Calculated properties

Zn5NiO6 (C2/m)
functional: HISS
computed bandgap: 3.89 eV

CuNi2Sn (I-4m2, no. 119)
functional: DFT-r2SCAN
electrical resistivity at 300 K: 8.7 μΩ cm

Hf2MoNb3 (Cmmm, no. 65)
functional: DFT-r2SCAN
density: 10.69 g/cc
mean NN distance: 2.798 Å
lattice parameter along the a axis: 4.796 Å
lattice constant b: 14.38 Å
unit cell dimension c: 3.295 Å
average nearest-neighbor distance around Hf (CN = 12): 3.082 Å

CuSnPTe (R3m)
functional: HSE12s
V/N: 25.8 Å3/atom